Calculated properties

Cu3TiO4 in P-1 by r2SCAN+U -> magnetic moment per atom 0.00 μB/atom